DFT results

PBE+D3(BJ) gives a 2D form of HfS2Se2Sn in Pm, monoclinic (layer count 1) a formation enthalpy of -0.85 eV per atom.
PBEsol gives ordered Zr0.25Ti0.75O2 in I-42m, tetragonal a formation enthalpy of -3.17 eV per atom.
PET-OMat-S (machine-learned potential) gives Al2GaInSe4 in I222, orthorhombic a formation enthalpy of -0.47 eV per atom.
vdW-DF gives HfO8Sn3 in P-42m, tetragonal a formation enthalpy of -2.00 eV per atom.
PET-OMat-S (machine-learned potential) predicts that NiAgAl2 in C2/m has a formation enthalpy of -0.20 eV per atom.
PBE gives Al2NiPt in Pmn21, orthorhombic (remark: doubtful: it includes the strain energy of another functional's geometry) a formation enthalpy of -0.73 eV per atom.
LDA gives CoGe6Ni2 in Immm, orthorhombic (remark: doubtful: it includes the strain energy of another functional's geometry) a formation enthalpy of -0.23 eV per atom.
PBEsol gives GePdPt3Si3 in Pm, monoclinic a formation enthalpy of -0.66 eV per atom.
PBEsol+D3 predicts that a 2D form of diindium pentatelluride in Cmc21, orthorhombic (layer count 1) (remark: doubtful: it includes the strain energy of another functional's geometry) has a formation enthalpy of -0.06 eV per atom.
MACE-MPA-0 (machine-learned potential) predicts that Pd4Al3Ge in R3 has a formation enthalpy of -0.79 eV per atom.
PBE predicts that a 2D form of Bi6S2SeTe6 (remark: doubtful: it includes the strain energy of another functional's geometry) has a formation enthalpy of -0.27 eV per atom.
r²SCAN predicts that Os2Sc in P63/mmc, hexagonal has a formation enthalpy of -0.45 eV per atom.
SevenNet-l3i5 (machine-learned potential) gives TaNb2Co3Ge2Si in Amm2 a formation enthalpy of -0.50 eV per atom.
PBEsol predicts that BeCdHg2Zn4Se4Te4 in Fmm2 has a formation enthalpy of -0.40 eV per atom.
PET-MAD-S 1.6 (machine-learned potential) predicts that Th2Zn in I4/mcm, tetragonal has a formation enthalpy of -0.25 eV per atom.
PBE+D3(BJ) gives Br5IMg2Pb in Pm, monoclinic a formation enthalpy of -1.43 eV per atom.